First-principles data

[RPBE on rescaled PBEsol geometries] W in Im-3m, adsorbed atomic C on the (110) surface, unreconstructed, with the step along [1-11], on the vicinal (5 4 -1) surface with terraces 11.6 Å wide, one C per 8.2 Å of step, with C at the step, bonded to 1 W of the step's edge and 2 W of the terrace (remark: not checked against measurements): ΔE vs. lowest-energy terrace site = 0.27 eV